{"formula": "reaction SnCl2(OH)(g) + e⁻ → SnCl2⁺(g) + OH(g) + 2e⁻", "xc": "ωB97M-V//ωB97X-D3(BJ)", "remark": "not checked against measurements", "0 K thermochemical limit for the reaction [eV]": 11.78}
{"formula": "the gas-phase ion-pair formation e⁻ + PCl2(NEtMe) → PCl(NEtMe)⁺ + Cl⁻ + e⁻", "xc": "PBE0-D3(BJ)//ωB97X-D3(BJ)", "remark": "not checked against measurements", "0 K thermochemical limit for the reaction [eV]": 6.56}
{"formula": "reaction AlCl2(NC4H8)(g) + e⁻ → AlCl2⁺(g) + NC4H8(g) + 2e⁻", "case": "ligand: pyrrolidino", "xc": "ωB97M-V//ωB97X-D3(BJ)", "remark": "not checked against measurements", "0 K thermochemical limit for the reaction [eV]": 11.74}
{"formula": "the gas-phase dissociative electron attachment e⁻ + APTES → Si(OEt)3 + NH2CH2CH2CH2⁻", "case": "parent molecule: (3-aminopropyl)triethoxysilane", "xc": "PBE0-D3(BJ)//ωB97X-D3(BJ)", "remark": "not checked against measurements", "0 K thermochemical limit for the reaction [eV]": 3.78}
{"formula": "gas-phase dissociative electron attachment e⁻ + AlMe3(C2H4) → AlMe2(C2H4) + CH3⁻", "xc": "CCSD(T)//ωB97X-D3(BJ)", "remark": "not checked against measurements", "0 K thermochemical limit for the reaction [eV]": 2.69}
{"formula": "the gas-phase dissociative ionization e⁻ + SeMe(vinyl) → SeMe⁺ + C2H3 + 2 e⁻", "xc": "r2SCAN-D4//ωB97X-D3(BJ)", "remark": "not checked against measurements", "0 K thermochemical limit for the reaction [eV]": 11.79}
{"formula": "gas-phase dissociative electron attachment e⁻ + Si(tBu)Cl2 → Si(tBu)Cl + Cl⁻", "xc": "B2GP-PLYP-D3(BJ)//ωB97X-D3(BJ)", "remark": "not checked against measurements", "0 K thermochemical limit for the reaction [eV]": -0.05}
{"formula": "dissociative attachment process e + AlFBr → F + AlBr⁻ in the gas phase", "xc": "B2GP-PLYP-D3(BJ)//ωB97X-D3(BJ)", "remark": "not checked against measurements", "0 K thermochemical limit for the reaction [eV]": 4.43}
{"formula": "electron-induced dipolar dissociation of gaseous ZrClI into Cl⁻ and ZrI⁺", "xc": "r2SCAN-D4//ωB97X-D3(BJ)", "remark": "not checked against measurements", "0 K thermochemical limit for the reaction [eV]": 8.23}
{"formula": "dissociative (e,2e) ionization of gas-phase Ru(OH)3 to OH⁺ and neutral Ru(OH)2", "xc": "r2SCAN-D4//ωB97X-D3(BJ)", "remark": "not checked against measurements", "0 K thermochemical limit for the reaction [eV]": 16.19}
{"formula": "gas-phase dissociative ionization e⁻ + InCl2(SMe) → InCl2⁺ + SMe + 2 e⁻", "xc": "PBE0-D3(BJ)//ωB97X-D3(BJ)", "remark": "not checked against measurements", "0 K thermochemical limit for the reaction [eV]": 10.85}
{"formula": "gas-phase dissociative electron attachment e⁻ + Si(nPr)(OMe)2 → Si(nPr)(OMe) + OCH3⁻", "xc": "r2SCAN-D4//ωB97X-D3(BJ)", "remark": "not checked against measurements", "0 K thermochemical limit for the reaction [eV]": 2.05}
{"formula": "gas-phase ion-pair formation e⁻ + SrMe → Sr⁺ + CH3⁻ + e⁻", "xc": "CCSD(T)//ωB97X-D3(BJ)", "remark": "not checked against measurements", "0 K thermochemical limit for the reaction [eV]": 6.96}
{"formula": "the gas-phase dissociative ionization e⁻ + RuI2 → RuI + I⁺ + 2 e⁻", "xc": "CCSD(T)//ωB97X-D3(BJ)", "remark": "not checked against measurements; includes a large, rough spin-orbit shift", "0 K thermochemical limit for the reaction [eV]": 13.00}
{"formula": "gas-phase dissociative ionization e⁻ + C2HF3 → CF2=CH⁺ + F + 2 e⁻", "case": "parent molecule: trifluoroethylene", "xc": "PBE0-D3(BJ)//ωB97X-D3(BJ)", "remark": "a ground state's spin is unsure", "0 K thermochemical limit for the reaction [eV]": 15.17}
{"formula": "the gas-phase dissociative ionization e⁻ + MoF(OH) → MoF⁺ + OH + 2 e⁻", "xc": "B2GP-PLYP-D3(BJ)//ωB97X-D3(BJ)", "remark": "not checked against measurements", "0 K thermochemical limit for the reaction [eV]": 12.14}
{"formula": "gas-phase dissociative ionization e⁻ + Nb(NtBu)(NEt2)3 → Nb(NtBu)(NEt2)2 + NEt2⁺ (rearranged) + 2 e⁻", "xc": "r2SCAN-D4//ωB97X-D3(BJ)", "remark": "not checked against measurements", "0 K thermochemical limit for the reaction [eV]": 8.59}
{"formula": "the gas-phase dissociative electron attachment e⁻ + B2(OH)4 → HOB(OH)B(O)OH⁻ + H", "case": "parent molecule: tetrahydroxydiboron", "xc": "r2SCAN-D4//ωB97X-D3(BJ)", "remark": "not checked against measurements", "0 K thermochemical limit for the reaction [eV]": 1.54}
{"formula": "electron-induced dipolar dissociation of gaseous WHF5 into F⁻ and WHF4⁺", "xc": "CCSD(T)//ωB97X-D3(BJ)", "remark": "not checked against measurements", "0 K thermochemical limit for the reaction [eV]": 9.90}
{"formula": "the gas-phase dissociative ionization e⁻ + Ga(OH) → Ga⁺ + OH + 2 e⁻", "xc": "PBE0-D3(BJ)//ωB97X-D3(BJ)", "remark": "not checked against measurements", "0 K thermochemical limit for the reaction [eV]": 10.58}
{"formula": "gas-phase dissociative ionization e⁻ + Sn(vinyl) → Sn⁺ + C2H3 + 2 e⁻", "xc": "B2GP-PLYP-D3(BJ)//ωB97X-D3(BJ)", "remark": "not checked against measurements", "0 K thermochemical limit for the reaction [eV]": 9.75}
{"formula": "gas-phase dissociative ionization e⁻ + GaCl2(NHtBu) → GaCl2⁺ + NHtBu + 2 e⁻", "xc": "B2GP-PLYP-D3(BJ)//ωB97X-D3(BJ)", "remark": "not checked against measurements", "0 K thermochemical limit for the reaction [eV]": 11.65}
{"formula": "gas-phase ion-pair formation e⁻ + Co(EtCp) → Co⁺ + EtCp⁻ + e⁻", "xc": "B2GP-PLYP-D3(BJ)//ωB97X-D3(BJ)", "remark": "not checked against measurements", "0 K thermochemical limit for the reaction [eV]": 8.56}
{"formula": "the gas-phase dissociative ionization e⁻ + PH2 → PH⁺ + H + 2 e⁻", "xc": "CCSD(T)//ωB97X-D3(BJ)", "remark": "not checked against measurements", "0 K thermochemical limit for the reaction [eV]": 13.37}
{"formula": "S⁺ fragment ion production via e⁻ + MoOS2 → MoOS + S⁺ + 2e⁻ in the gas phase", "xc": "r2SCAN-D4//ωB97X-D3(BJ)", "remark": "not checked against measurements", "0 K thermochemical limit for the reaction [eV]": 14.74}
{"formula": "gas-phase dipolar dissociation e⁻ + InF3(C2H4) → InF3⁻ + C2H4⁺ + e⁻", "xc": "PBE0-D3(BJ)//ωB97X-D3(BJ)", "remark": "not checked against measurements", "0 K thermochemical limit for the reaction [eV]": 8.48}
{"formula": "gas-phase dissociative ionization e⁻ + BMe(OEt) → BMe + OEt⁺ (rearranged) + 2 e⁻", "xc": "B2GP-PLYP-D3(BJ)//ωB97X-D3(BJ)", "remark": "not checked against measurements", "0 K thermochemical limit for the reaction [eV]": 11.05}
{"formula": "dissociative attachment process e + RuHF → H + RuF⁻ in the gas phase", "xc": "CCSD(T)//ωB97X-D3(BJ)", "remark": "not checked against measurements; a ground state's spin is unsure", "0 K thermochemical limit for the reaction [eV]": 1.30}
{"formula": "the gas-phase dissociative ionization e⁻ + BMe2(SMe) → BMe2⁺ + SMe + 2 e⁻", "xc": "r2SCAN-D4//ωB97X-D3(BJ)", "remark": "not checked against measurements", "0 K thermochemical limit for the reaction [eV]": 10.46}
{"formula": "gas-phase dissociative electron attachment e⁻ + ZnMe(NSi2H6) → Zn(NSi2H6) + CH3⁻", "xc": "B2GP-PLYP-D3(BJ)//ωB97X-D3(BJ)", "remark": "not checked against measurements", "0 K thermochemical limit for the reaction [eV]": 3.22}
{"formula": "gas-phase dissociative ionization e⁻ + SnH3(NMe2) → SnH2(NMe2)⁺ + H + 2 e⁻", "xc": "B2GP-PLYP-D3(BJ)//ωB97X-D3(BJ)", "remark": "not checked against measurements", "0 K thermochemical limit for the reaction [eV]": 9.45}
{"formula": "gas-phase dissociative ionization e⁻ + Mg(OMe) → Mg + OCH3⁺ (rearranged) + 2 e⁻", "xc": "B2GP-PLYP-D3(BJ)//ωB97X-D3(BJ)", "remark": "not checked against measurements", "0 K thermochemical limit for the reaction [eV]": 9.72}